Simulation summary

optB88-vdW//rev-vdW-DF2 run on SiF2I2 adsorbed on tetragonal MoSi2(110) with mixed Mo/Si termination (remark: the same calculation in rev-vdW-DF2 missed its lab check on binding energies) finished: Gibbs free energy change on adsorption (harmonic) at 200 °C and 10 Pa = -0.87 eV, Gibbs free energy change on adsorption (harmonic) at 300 °C and 10 Pa = -0.61 eV, Gibbs free energy change on adsorption (harmonic) at 400 °C and 10 Pa = -0.35 eV
rev-vdW-DF2 run on N2 adsorbed on Al/Cu-terminated θ-CuAl2(101) (remark: this method missed its lab check on binding energies) finished: Gibbs free energy change on adsorption (harmonic) at 200 °C and 10 Pa = 0.77 eV, Gibbs free energy change on adsorption (harmonic) at 300 °C and 10 Pa = 0.94 eV, Gibbs free energy change on adsorption (harmonic) at 400 °C and 10 Pa = 1.10 eV
RPBE//rev-vdW-DF2 run on CHCCHO_ads on rhodium (100) (remark: the same calculation in rev-vdW-DF2 missed its lab check on binding energies) finished: Gibbs free energy change on adsorption (harmonic) at 200 °C and 10 Pa = -1.21 eV, Gibbs free energy change on adsorption (harmonic) at 300 °C and 10 Pa = -0.90 eV, Gibbs free energy change on adsorption (harmonic) at 400 °C and 10 Pa = -0.59 eV
r²SCAN+rVV10//rev-vdW-DF2 run on SiH3N(C(CH3)(NCH(CH3)2))(CH(CH3)2) adsorbed on Ni/Si-terminated NiSi(010) (axes b < a < c) (remark: the same calculation in rev-vdW-DF2 missed its lab check on binding energies; a lower, chelated state may have been missed) finished: Gibbs free energy change on adsorption (harmonic) at 200 °C and 10 Pa = -1.08 eV, Gibbs free energy change on adsorption (harmonic) at 300 °C and 10 Pa = -0.73 eV, Gibbs free energy change on adsorption (harmonic) at 400 °C and 10 Pa = -0.39 eV
optB88-vdW//rev-vdW-DF2 run on (CH3)2NNH2_ads on platinum (111) (remark: the same calculation in rev-vdW-DF2 missed its lab check on binding energies) finished: Gibbs free energy change on adsorption (harmonic) at 200 °C and 10 Pa = -0.44 eV, Gibbs free energy change on adsorption (harmonic) at 300 °C and 10 Pa = -0.18 eV, Gibbs free energy change on adsorption (harmonic) at 400 °C and 10 Pa = 0.08 eV
r²SCAN+rVV10//rev-vdW-DF2 run on C2H2 surface species on a NiAl(100) slab with aluminum termination (remark: the same calculation in rev-vdW-DF2 missed its lab check on binding energies) finished: Gibbs free energy change on adsorption (harmonic) at 200 °C and 10 Pa = -1.97 eV, Gibbs free energy change on adsorption (harmonic) at 300 °C and 10 Pa = -1.71 eV, Gibbs free energy change on adsorption (harmonic) at 400 °C and 10 Pa = -1.45 eV
r²SCAN+rVV10//rev-vdW-DF2 run on AlH2Cl surface species on a Ni2Al3(10-11) slab with aluminum termination (remark: the same calculation in rev-vdW-DF2 missed its lab check on binding energies) finished: Gibbs free energy change on adsorption (harmonic) at 200 °C and 10 Pa = -1.20 eV, Gibbs free energy change on adsorption (harmonic) at 300 °C and 10 Pa = -0.95 eV, Gibbs free energy change on adsorption (harmonic) at 400 °C and 10 Pa = -0.70 eV
optB88-vdW//rev-vdW-DF2 run on AlF adsorbed on Al-terminated D023-ZrAl3(110) (remark: the same calculation in rev-vdW-DF2 missed its lab check on binding energies) finished: Gibbs free energy change on adsorption (harmonic) at 200 °C and 10 Pa = -0.41 eV, Gibbs free energy change on adsorption (harmonic) at 300 °C and 10 Pa = -0.19 eV, Gibbs free energy change on adsorption (harmonic) at 400 °C and 10 Pa = 0.03 eV
optB88-vdW//rev-vdW-DF2 run on CH3CH2CCH adsorbed on the Co/Si-terminated CoSi2(110) surface (remark: the same calculation in rev-vdW-DF2 missed its lab check on binding energies) finished: Gibbs free energy change on adsorption (harmonic) at 200 °C and 10 Pa = -1.14 eV, Gibbs free energy change on adsorption (harmonic) at 300 °C and 10 Pa = -0.85 eV, Gibbs free energy change on adsorption (harmonic) at 400 °C and 10 Pa = -0.56 eV
r²SCAN+rVV10//rev-vdW-DF2 run on cyclo[C(CH2)CHCHCHCH] on the Si-terminated ZrSi2 (021) facet (axis convention c < a < b) (remark: the same calculation in rev-vdW-DF2 missed its lab check on binding energies) finished: Gibbs free energy change on adsorption (harmonic) at 200 °C and 10 Pa = -1.25 eV, Gibbs free energy change on adsorption (harmonic) at 300 °C and 10 Pa = -0.97 eV, Gibbs free energy change on adsorption (harmonic) at 400 °C and 10 Pa = -0.69 eV
rev-vdW-DF2 run on SiI4 on Si-terminated HfSi(210) (b < c < a setting) (remark: this method missed its lab check on binding energies; an adsorbate has partly split; a pose with a barely broken bond is lower; some starts fell apart, so it may be short-lived) finished: Gibbs free energy change on adsorption (harmonic) at 200 °C and 10 Pa = -2.20 eV, Gibbs free energy change on adsorption (harmonic) at 300 °C and 10 Pa = -1.95 eV, Gibbs free energy change on adsorption (harmonic) at 400 °C and 10 Pa = -1.70 eV
optB88-vdW//rev-vdW-DF2 run on HfCp2Cl2 adsorbed on Hf/N-terminated HfN(100) (remark: the same calculation in rev-vdW-DF2 missed its lab check on binding energies) finished: Gibbs free energy change on adsorption (harmonic) at 200 °C and 10 Pa = -0.67 eV, Gibbs free energy change on adsorption (harmonic) at 300 °C and 10 Pa = -0.39 eV, Gibbs free energy change on adsorption (harmonic) at 400 °C and 10 Pa = -0.13 eV
rev-vdW-DF2 run on CF2C(OH)CHC(CF3)OH adsorbed on Al/Cu-terminated η2-CuAl(001) (axes b < c < a) (remark: this method missed its lab check on binding energies) finished: Gibbs free energy change on adsorption (harmonic) at 200 °C and 10 Pa = -0.84 eV, Gibbs free energy change on adsorption (harmonic) at 300 °C and 10 Pa = -0.51 eV, Gibbs free energy change on adsorption (harmonic) at 400 °C and 10 Pa = -0.19 eV
rev-vdW-DF2 run on SiCl3OC(CH3)(CHC(CH3)(O)) adsorbed on Sc/Si-terminated ScSi(010) (axes c < a < b) (remark: this method missed its lab check on binding energies; a lower, chelated state may have been missed) finished: Gibbs free energy change on adsorption (harmonic) at 200 °C and 10 Pa = -1.92 eV, Gibbs free energy change on adsorption (harmonic) at 300 °C and 10 Pa = -1.61 eV, Gibbs free energy change on adsorption (harmonic) at 400 °C and 10 Pa = -1.31 eV
RPBE//rev-vdW-DF2 run on Ru(chd)(CO)3 adsorbed on Ru(10-15), chd: 1,3-cyclohexadiene (remark: the same calculation in rev-vdW-DF2 missed its lab check on binding energies; some starts fell apart, so it may be short-lived) finished: Gibbs free energy change on adsorption (harmonic) at 200 °C and 10 Pa = -0.44 eV, Gibbs free energy change on adsorption (harmonic) at 300 °C and 10 Pa = -0.12 eV, Gibbs free energy change on adsorption (harmonic) at 400 °C and 10 Pa = 0.19 eV
r²SCAN+rVV10//rev-vdW-DF2 run on chlorine adatom on the (110) face of RuAl with both aluminum and ruthenium in the terminating layer (remark: the same calculation in rev-vdW-DF2 missed its lab check on binding energies; the slab's lower magnetic state isn't used) finished: Gibbs free energy change on adsorption (harmonic) at 200 °C and 10 Pa = -2.81 eV, Gibbs free energy change on adsorption (harmonic) at 300 °C and 10 Pa = -2.61 eV, Gibbs free energy change on adsorption (harmonic) at 400 °C and 10 Pa = -2.40 eV
rev-vdW-DF2 run on AlH2(Me-amd) adsorbed on Al/Sc-terminated Al3Sc(111), Me-amd: N,N'-dimethylacetamidinate (remark: this method missed its lab check on binding energies; some starts fell apart, so it may be short-lived) finished: Gibbs free energy change on adsorption (harmonic) at 200 °C and 10 Pa = 0.12 eV